Computed values

Zn2Al3InSi2N8 (C2, no. 5)
functional: DFT-LDA
remark: doubtful: it includes the strain energy of another functional's geometry
mixing enthalpy with respect to I-42m ZnAl2SiN4 and I-42m ZnIn2SiN4: 14.53 meV per atom